Simulation summary

With optB88-vdW//rev-vdW-DF2, we obtain for the reaction CH2CH* → CH2C* + H* on Al/Sc-terminated Al3Sc(111) (remark: not checked against measurements) a ΔE of reaction with adsorbates at infinite separation of -0.17 eV.

With rev-vdW-DF2, we obtain for (CH3)3CNH2(ads) → (CH3)3CNH(ads) + H(ads) on Si-terminated tetragonal MoSi2(112) (remark: not checked against measurements) a ΔE of reaction with adsorbates at infinite separation of -0.36 eV.

Calculations on the reaction H2 → H* + H* on pristine W(110) (1.13 nm² cell) with rev-vdW-DF2//r2SCAN+rVV10 (remark: not checked against measurements) yield a final-state energy with products adsorbed, relative to reactants at infinite separation of -1.44 eV.

With optB88-vdW//r2SCAN+rVV10, we obtain for the reaction Hf(NEtMe)4 → HfC12H32N4(H)* (in which the surface's O-H bond parts, with what it took from the surface in brackets; Hf(NEtMe)4 = tetrakis(ethylmethylamido)hafnium) at a full inhibitor layer of butanethiol (bound by BuSH + OH* → C4H9S* + H2O; 3.3 per nm²) on amorphous HfO2 with 6.7 OH/nm² (1.19 nm² cell) (remark: not checked against measurements; one patch of a glass that a learned potential made) a final-state energy with products adsorbed, relative to reactants at infinite separation of -1.71 eV.